Computed values

Within r2SCAN+rVV10 with PBEsol's Born charges and ε∞, a perovskite cell of 8 SrTiO$_{3}$ units with 3 of its strontium atoms replaced by calcium (one quasi-random cell, stress-free, space group Pm, pseudocubic axes a ≤ b ≤ c, single domain at 0 K and fixed strain) (remark: this method missed its lab check; the perovskite cell's tilts and polarity may come from its cation order; the cell is polar, so this may be a frozen ferroelectric's response; omits the quantum motion that keeps real SrTiO3 non-polar) is found to have a permittivity between fields of ±1 MV/cm (along a) of 204, a polarization induced by 1 MV/cm (along a) of 17.94 μC/cm² and an energy density stored at 1 MV/cm (along a) of 6.47 J/cm³. Within r2SCAN+rVV10 with PBEsol's Born charges and ε∞, anatase-phase TiO$_{2}$ with 1 Ti replaced by Zn and 2 O replaced by F in a cell of 8 formula units (most stable ordering identified (P$\bar{4}$2m), optimized at zero stress, undistorted anatase axes labeled so that a ≤ b, single-domain state at 0 K and fixed strain) (remark: this method missed its lab check) is found to have a permittivity between fields of ±1 MV/cm (along b) of 55.6, a polarization induced by 1 MV/cm (along b) of 4.83 μC/cm² and an energy density stored at 1 MV/cm (along b) of 2.39 J/cm³. rutile TiO2 with 4 Al for Ti and 4 Ta for Ti in 8 formula units (lowest arrangement found, stress-free, space group P-421m, the ideal rutile cell's axes a ≤ b, single domain at 0 K and fixed strain) was studied in DFT (PBEsol) (remark: the same calculation in r2SCAN+rVV10 missed its lab check; undoped rutile TiO2 comes out much too soft), where its permittivity between fields of ±1 MV/cm (along b) equals 32.7, its polarization induced by 1 MV/cm (along b) equals 2.80 μC/cm² and its energy density stored at 1 MV/cm (along b) equals 1.40 J/cm³. rutile TiO2 with 1 Ca for Ti and 1 O vacancy in 12 formula units (lowest arrangement found, stress-free, space group Pm, the ideal rutile cell's axes a ≤ b, single domain at 0 K and fixed strain) was studied in r2SCAN+rVV10 with PBEsol's Born charges and ε∞ (remark: this method missed its lab check; the rutile cell is partly reconstructed; the rutile cell can't hold a distortion that may lower it; functionals disagree on whether it's polar; the cell is polar, so this may be a frozen ferroelectric's response; undoped rutile TiO2 comes out much too soft), where its permittivity between fields of ±1 MV/cm (along c) equals 190, its polarization induced by 1 MV/cm (along c, in the stiffer sense) equals 15.26 μC/cm², its energy density stored at 1 MV/cm (along c, in the stiffer sense) equals 5.38 J/cm³, its polarization induced by 1 MV/cm (along c, in the softer sense) equals 18.25 μC/cm² and its energy density stored at 1 MV/cm (along c, in the softer sense) equals 8.04 J/cm³. Within r2SCAN+rVV10 with PBEsol's Born charges and ε∞, a BaTiO$_{3}$-based perovskite alloy with 1 Ga on the Ti sublattice and 1 F on the O sublattice per 8 formula units (most stable arrangement identified, unstressed, Cm (No. 8), pseudo-cubic frame a ≤ b ≤ c, mechanically clamped monodomain at 0 K) (remark: this method missed its lab check; seems to include a switch that may be irreversible; the cell is polar, so this may be a frozen ferroelectric's response) is found to have a permittivity between fields of ±1 MV/cm (along b) of 181, a polarization induced by 1 MV/cm (along b, in the stiffer sense) of 5.92 μC/cm², an energy density stored at 1 MV/cm (along b, in the stiffer sense) of 2.63 J/cm³, a polarization induced by 1 MV/cm (along b, in the softer sense) of 25.95 μC/cm² and an energy density stored at 1 MV/cm (along b, in the softer sense) of 3.78 J/cm³. KNbO$_{3}$ (perovskite) (film with 0% equibiaxial strain in the (001) plane, R3m symmetry, axes a$_{pc}$ ≤ b$_{pc}$, monodomain, cell fully clamped, 0 K) was studied in DFT (LDA) (remark: the same calculation in r2SCAN+rVV10 missed its lab check; seems to include a switch that may be irreversible; the cell is polar, so this may be a frozen ferroelectric's response), where its permittivity between fields of ±1 MV/cm (normal to the film) equals 266, its polarization induced by 1 MV/cm (normal to the film, in the stiffer sense) equals 5.07 μC/cm² and its energy density stored at 1 MV/cm (normal to the film, in the stiffer sense) equals 2.30 J/cm³. perovskite LaScO3 ((001) film at -3% biaxial strain, space group P21/m, pseudocubic axes a ≤ b, single domain at 0 K and fixed strain) was studied in DFT (PBEsol) (remark: not checked against measurements), where its permittivity between fields of ±1 MV/cm (normal to the film) equals 37.0, its polarization induced by 1 MV/cm (normal to the film) equals 3.19 μC/cm² and its energy density stored at 1 MV/cm (normal to the film) equals 1.59 J/cm³. Within DFT (LDA), anatase-phase TiO$_{2}$ with 2 Er substituted for Ti and 1 O atom removed in a cell of 16 formula units (lowest arrangement found, stress-free, space group Pm, the ideal anatase cell's axes a ≤ b, single domain at 0 K and fixed strain) (remark: the same calculation in r2SCAN+rVV10 missed its lab check; the anatase cell is probably only metastable; functionals disagree on whether it's polar; the cell is polar, so this may be a frozen ferroelectric's response) is found to have a permittivity between fields of ±1 MV/cm (along a) of 62.7, a polarization induced by 1 MV/cm (along a) of 5.47 μC/cm² and an energy density stored at 1 MV/cm (along a) of 2.28 J/cm³. Within DFT (PBEsol), a perovskite cell of 4 SrTiO$_{3}$ units with 3 of its strontium atoms replaced by barium (lowest arrangement found, (111) film at -2% biaxial strain, space group Pm, pseudocubic axes a ≤ b ≤ c, single domain at 0 K and fixed strain) (remark: the same calculation in r2SCAN+rVV10 missed its lab check; functionals disagree on how polar it is; for one orientation of the dopants; seems to include a switch that may be irreversible; the cell is polar, so this may be a frozen ferroelectric's response; omits the quantum motion that keeps real SrTiO3 non-polar) is found to have a permittivity between fields of ±1 MV/cm (normal to the film) of 372, a polarization induced by 1 MV/cm (normal to the film, in the stiffer sense) of 5.79 μC/cm² and an energy density stored at 1 MV/cm (normal to the film, in the stiffer sense) of 2.71 J/cm³. Within DFT (LDA), NdScO$_{3}$ (perovskite) (stress-free Pnma structure, pseudocubic axes a ≤ b ≤ c, single domain, 0 K, constant strain) (remark: not checked against measurements) is found to have a permittivity between fields of ±1 MV/cm (along a) of 23.6, a polarization induced by 1 MV/cm (along a) of 2.00 μC/cm² and an energy density stored at 1 MV/cm (along a) of 1.00 J/cm³. Within DFT (PBEsol), rutile-type TiO$_{2}$ with 1 Sr on the Ti sublattice and 2 F on the O sublattice per 16-formula-unit cell (lowest-energy configuration found, relaxed to zero stress, space group P1, ideal rutile axes with a ≤ b, single domain at 0 K and constant strain) (remark: the same calculation in r2SCAN+rVV10 missed its lab check; the rutile cell can't hold a distortion that may lower it; the field probably drives it into or near another form; the cell is polar, so this may be a frozen ferroelectric's response; undoped rutile TiO2 comes out much too soft) is found to have a permittivity between fields of ±1 MV/cm (along c) of 317, a polarization induced by 1 MV/cm (along c, in the stiffer sense) of 20.45 μC/cm², an energy density stored at 1 MV/cm (along c, in the stiffer sense) of 9.61 J/cm³, a polarization induced by 1 MV/cm (along c, in the softer sense) of 35.44 μC/cm² and an energy density stored at 1 MV/cm (along c, in the softer sense) of 18.85 J/cm³. Within DFT (PBEsol), rock-salt MgO with 6 Be for Mg in 16 formula units (one quasi-random cell, stress-free, space group P1, pseudocubic axes a ≤ b ≤ c, single domain at 0 K and fixed strain) (remark: not checked against measurements; the rock-salt cell is probably only metastable; the rock-salt cell is far from its ideal form; r2SCAN+rVV10 misses the rise in permittivity seen in real (Be,Mg)O films) is found to have a permittivity between fields of ±1 MV/cm (along b) of 12.2, a polarization induced by 1 MV/cm (along b, in the stiffer sense) of 0.99 μC/cm², an energy density stored at 1 MV/cm (along b, in the stiffer sense) of 0.50 J/cm³, a polarization induced by 1 MV/cm (along b, in the softer sense) of 1.00 μC/cm² and an energy density stored at 1 MV/cm (along b, in the softer sense) of 0.50 J/cm³. Within DFT (LDA), rutile-type TiO$_{2}$ ((110) film strained 25% of the way to the lattice of MoO2, space group Imma, the ideal rutile cell's axes a ≤ b, single domain at 0 K and fixed strain) (remark: the same calculation in r2SCAN+rVV10 missed its lab check; undoped rutile TiO2 comes out much too soft) is found to have a permittivity between fields of ±1 MV/cm (normal to the film) of 115, a polarization induced by 1 MV/cm (normal to the film) of 10.13 μC/cm² and an energy density stored at 1 MV/cm (normal to the film) of 4.83 J/cm³. Within DFT (LDA), Y-substituted BaTiO$_{3}$ perovskite (2 Y replacing Ba, 1 Ba vacancy, 8-f.u. cell) (lowest arrangement found, stress-free, space group P4mm, pseudocubic axes a ≤ b ≤ c, single domain at 0 K and fixed strain) (remark: the same calculation in r2SCAN+rVV10 missed its lab check; functionals give different forms of the perovskite cell; the cell is polar, so this may be a frozen ferroelectric's response) is found to have a permittivity between fields of ±1 MV/cm (along b) of 55.7, a polarization induced by 1 MV/cm (along b) of 4.84 μC/cm² and an energy density stored at 1 MV/cm (along b) of 2.41 J/cm³. Within r2SCAN+rVV10 with PBEsol's Born charges and ε∞, rutile-type TiO$_{2}$ ((001)-oriented film with 50% of the coherent strain on RhO$_{2}$, P42/mnm symmetry, axes of the ideal rutile cell, a ≤ b, monodomain at 0 K and fixed strain) (remark: this method missed its lab check; undoped rutile TiO2 comes out much too soft) is found to have a permittivity between fields of ±1 MV/cm (normal to the film) of 253, a polarization induced by 1 MV/cm (normal to the film) of 22.29 μC/cm² and an energy density stored at 1 MV/cm (normal to the film) of 10.14 J/cm³. germanium-alloyed rutile TiO$_{2}$ containing 1 Ge in place of Ti per 8 formula units ((110) film clamped to the lattice of SnO2, space group P1, the ideal rutile cell's axes a ≤ b, single domain at 0 K and fixed strain) was studied in DFT (PBEsol) (remark: the same calculation in r2SCAN+rVV10 missed its lab check; for one orientation of the dopants; the cell is polar, so this may be a frozen ferroelectric's response; undoped rutile TiO2 comes out much too soft), where its permittivity between fields of ±1 MV/cm (normal to the film) equals 64.0, its polarization induced by 1 MV/cm (normal to the film, in the stiffer sense) equals 4.92 μC/cm² and its energy density stored at 1 MV/cm (normal to the film, in the stiffer sense) equals 2.39 J/cm³. rutile-type TiO$_{2}$ ((110) film at +2% biaxial strain, space group Ima2, the ideal rutile cell's axes a ≤ b, single domain at 0 K and fixed strain) was studied in r2SCAN+rVV10 with PBEsol's Born charges and ε∞ (remark: this method missed its lab check; functionals disagree on how polar it is; the cell is polar, so this may be a frozen ferroelectric's response; undoped rutile TiO2 comes out much too soft), where its permittivity between fields of ±1 MV/cm (normal to the film) equals 129, its polarization induced by 1 MV/cm (normal to the film) equals 11.31 μC/cm² and its energy density stored at 1 MV/cm (normal to the film) equals 5.46 J/cm³. PbTiO$_{3}$ (perovskite) ((001) film at +1% biaxial strain, space group Amm2, pseudocubic axes a ≤ b, single domain at 0 K and fixed strain) was studied in DFT (LDA) (remark: the same calculation in r2SCAN+rVV10 missed its lab check; the cell is polar, so this may be a frozen ferroelectric's response), where its permittivity between fields of ±1 MV/cm (normal to the film) equals 233, its polarization induced by 1 MV/cm (normal to the film) equals 20.54 μC/cm² and its energy density stored at 1 MV/cm (normal to the film) equals 9.60 J/cm³. Within DFT (LDA), a coherent, periodic (110) multilayer of perovskite-phase SrTiO$_{3}$ and CaTiO$_{3}$ (1 and 1 cation planes in turn, stress-free, space group P42mc, pseudocubic axes a ≤ b, single domain at 0 K and fixed strain) (remark: the same calculation in r2SCAN+rVV10 missed its lab check; the cell is polar, so this may be a frozen ferroelectric's response; omits the quantum motion that keeps real SrTiO3 non-polar) is found to have a permittivity between fields of ±1 MV/cm (normal to the layers) of 117, a polarization induced by 1 MV/cm (normal to the layers) of 10.26 μC/cm² and an energy density stored at 1 MV/cm (normal to the layers) of 4.95 J/cm³. anatase TiO2 with 1 Zn for Ti and 1 interstitial Zn in 8 formula units (lowest arrangement found, stress-free, space group P1, the ideal anatase cell's axes a ≤ b, single domain at 0 K and fixed strain) was studied in DFT (PBEsol) (remark: the same calculation in r2SCAN+rVV10 missed its lab check; the cell is polar, so this may be a frozen ferroelectric's response), where its permittivity between fields of ±1 MV/cm (along b) equals 54.1, its polarization induced by 1 MV/cm (along b, in the stiffer sense) equals 4.24 μC/cm², its energy density stored at 1 MV/cm (along b, in the stiffer sense) equals 2.08 J/cm³, its polarization induced by 1 MV/cm (along b, in the softer sense) equals 5.16 μC/cm² and its energy density stored at 1 MV/cm (along b, in the softer sense) equals 2.70 J/cm³. Within DFT (LDA), rutile TiO2 with 1 Ge for Ti in 8 formula units ((110) film clamped to the lattice of RuO2, space group Cm, the ideal rutile cell's axes a ≤ b, single domain at 0 K and fixed strain) (remark: the same calculation in r2SCAN+rVV10 missed its lab check; for one orientation of the dopants; the cell is polar, so this may be a frozen ferroelectric's response; undoped rutile TiO2 comes out much too soft) is found to have a permittivity between fields of ±1 MV/cm (normal to the film) of 131, a polarization induced by 1 MV/cm (normal to the film, in the stiffer sense) of 10.23 μC/cm² and an energy density stored at 1 MV/cm (normal to the film, in the stiffer sense) of 4.54 J/cm³. rutile TiO2 with 1 Sn for Ti in 8 formula units ((110) film at +2% biaxial strain, space group Cm, the ideal rutile cell's axes a ≤ b, single domain at 0 K and fixed strain) was studied in r2SCAN+rVV10 with PBEsol's Born charges and ε∞ (remark: this method missed its lab check; the cell is polar, so this may be a frozen ferroelectric's response; undoped rutile TiO2 comes out much too soft), where its permittivity between fields of ±1 MV/cm (normal to the film) equals 91.0, its polarization induced by 1 MV/cm (normal to the film) equals 7.97 μC/cm² and its energy density stored at 1 MV/cm (normal to the film) equals 3.92 J/cm³. SrTiO$_{3}$ (perovskite) ((111) film biaxially strained by -1%, C2/c structure, pseudo-cubic cell with a ≤ b ≤ c, single domain, clamped at constant strain, 0 K) was studied in r2SCAN+rVV10 with PBEsol's Born charges and ε∞ (remark: this method missed its lab check; functionals disagree on whether it's polar; the soft mode is very sensitive to the pseudopotentials; its symmetry isn't settled; omits the quantum motion that keeps real SrTiO3 non-polar), where its permittivity between fields of ±1 MV/cm (normal to the film) equals 254, its polarization induced by 1 MV/cm (normal to the film) equals 22.39 μC/cm² and its energy density stored at 1 MV/cm (normal to the film) equals 6.98 J/cm³. rutile TiO2 with 2 Ga for Ti and 1 O vacancy in 8 formula units (lowest arrangement found, (001) film at 0% biaxial strain, space group Cm, the ideal rutile cell's axes a ≤ b, single domain at 0 K and fixed strain) was studied in r2SCAN+rVV10 with PBEsol's Born charges and ε∞ (remark: this method missed its lab check; functionals disagree on whether it's polar; undoped rutile TiO2 comes out much too soft), where its permittivity between fields of ±1 MV/cm (normal to the film) equals 54.6, its polarization induced by 1 MV/cm (normal to the film, in the stiffer sense) equals 4.63 μC/cm² and its energy density stored at 1 MV/cm (normal to the film, in the stiffer sense) equals 2.28 J/cm³. Sc/Sb co-substituted anatase TiO$_{2}$ with 1 Sc and 1 Sb on the Ti sublattice per 8 f.u. (clamped single-domain crystal at 0 K, lowest-energy atomic arrangement found, optimized at zero stress, space group Cm, referred to ideal anatase axes a ≤ b) was studied in DFT (PBEsol) (remark: the same calculation in r2SCAN+rVV10 missed its lab check; the cell is polar, so this may be a frozen ferroelectric's response), where its permittivity between fields of ±1 MV/cm (along a) equals 82.9, its polarization induced by 1 MV/cm (along a) equals 7.25 μC/cm² and its energy density stored at 1 MV/cm (along a) equals 2.37 J/cm³. a rutile cell of 8 TiO$_{2}$ formula units in which 1 Sr and 2 Ta occupy Ti sites (lowest-energy config. found, zero-stress cell, s.g. Cm, ideal-rutile axes a ≤ b, monodomain, const. strain, 0 K) was studied in r2SCAN+rVV10 with PBEsol's Born charges and ε∞ (remark: this method missed its lab check; the cell is polar, so this may be a frozen ferroelectric's response; undoped rutile TiO2 comes out much too soft), where its permittivity between fields of ±1 MV/cm (along c) equals 40.7, its polarization induced by 1 MV/cm (along c, in the stiffer sense) equals 3.45 μC/cm², its energy density stored at 1 MV/cm (along c, in the stiffer sense) equals 1.71 J/cm³, its polarization induced by 1 MV/cm (along c, in the softer sense) equals 3.57 μC/cm² and its energy density stored at 1 MV/cm (along c, in the softer sense) equals 1.80 J/cm³. CaTiO$_{3}$ (perovskite) ((001) film clamped to the lattice of SrMoO3, space group Pmn21, pseudocubic axes a ≤ b, single domain at 0 K and fixed strain) was studied in DFT (LDA) (remark: the same calculation in r2SCAN+rVV10 missed its lab check; the cell is polar, so this may be a frozen ferroelectric's response; r2SCAN+rVV10 overestimates undoped CaTiO3's permittivity), where its permittivity between fields of ±1 MV/cm (normal to the film) equals 43.0, its polarization induced by 1 MV/cm (normal to the film) equals 3.72 μC/cm² and its energy density stored at 1 MV/cm (normal to the film) equals 1.85 J/cm³. a rutile cell of 16 TiO$_{2}$ formula units in which 1 Sc and 1 Ta occupy Ti sites (lowest arrangement found, stress-free, space group Fmm2, the ideal rutile cell's axes a ≤ b, single domain at 0 K and fixed strain) was studied in r2SCAN+rVV10 with PBEsol's Born charges and ε∞ (remark: this method missed its lab check; functionals disagree on how polar it is; the cell is polar, so this may be a frozen ferroelectric's response; its symmetry isn't settled; undoped rutile TiO2 comes out much too soft), where its permittivity between fields of ±1 MV/cm (along b) equals 223, its polarization induced by 1 MV/cm (along b) equals 19.70 μC/cm² and its energy density stored at 1 MV/cm (along b) equals 6.08 J/cm³. Within r2SCAN+rVV10 with PBEsol's Born charges and ε∞, Al-doped rutile TiO$_{2}$ with 2 Al replacing Ti and 1 O vacancy per 8 formula units (single SQS, relaxed to zero stress, space group Cm, ideal rutile axes a ≤ b, single domain, 0 K, constant strain) (remark: this method missed its lab check; undoped rutile TiO2 comes out much too soft) is found to have a permittivity between fields of ±1 MV/cm (along b) of 43.8, a polarization induced by 1 MV/cm (along b, in the stiffer sense) of 3.73 μC/cm², an energy density stored at 1 MV/cm (along b, in the stiffer sense) of 1.86 J/cm³, a polarization induced by 1 MV/cm (along b, in the softer sense) of 3.85 μC/cm² and an energy density stored at 1 MV/cm (along b, in the softer sense) of 1.93 J/cm³. Within r2SCAN+rVV10 with PBEsol's Born charges and ε∞, a coherent, periodic (110) multilayer of perovskite-phase SrTiO$_{3}$ and LaScO$_{3}$ (1 and 1 cation planes in turn, stress-free, space group P21, pseudocubic axes a ≤ b, single domain at 0 K and fixed strain) (remark: this method missed its lab check; the cell is polar, so this may be a frozen ferroelectric's response; omits the quantum motion that keeps real SrTiO3 non-polar) is found to have a permittivity between fields of ±1 MV/cm (normal to the layers) of 53.3, a polarization induced by 1 MV/cm (normal to the layers) of 4.63 μC/cm² and an energy density stored at 1 MV/cm (normal to the layers) of 2.30 J/cm³. Within DFT (LDA), a (001) superlattice of rutile TiO2 and GeO2 (2 and 2 cation planes in turn, stress-free, space group P-421m, the ideal rutile cell's axes a ≤ b, single domain at 0 K and fixed strain) (remark: the same calculation in r2SCAN+rVV10 missed its lab check; undoped rutile TiO2 comes out much too soft) is found to have a permittivity between fields of ±1 MV/cm (normal to the layers) of 29.2, a polarization induced by 1 MV/cm (normal to the layers) of 2.49 μC/cm² and an energy density stored at 1 MV/cm (normal to the layers) of 1.25 J/cm³. Ta-doped rutile TiO$_{2}$ (4 Ta on Ti sites and 1 Ti vacancy per 12 formula units) (lowest arrangement found, stress-free, space group Pm, the ideal rutile cell's axes a ≤ b, single domain at 0 K and fixed strain) was studied in r2SCAN+rVV10 with PBEsol's Born charges and ε∞ (remark: this method missed its lab check; the rutile cell can't hold a distortion that may lower it; functionals disagree on whether it's polar; undoped rutile TiO2 comes out much too soft), where its permittivity between fields of ±1 MV/cm (along c) equals 149, its polarization induced by 1 MV/cm (along c) equals 13.06 μC/cm² and its energy density stored at 1 MV/cm (along c) equals 4.89 J/cm³.